First-principles data

crystal & symmetry & system & method & remark & result \\
\hline
Ag2CaSnCl6 & R3 & - & MACE-MPA-0 (machine-learned potential) & - & mean atomic volume 28 Å³/atom \\
ordered PbSe0.5Te0.5 & Pmm2, No. 25 & +0.8% strain applied along the [010] axis & PBEsol & without LO-TO splitting & highest-frequency Γ mode without LO–TO splitting 85 cm⁻¹ \\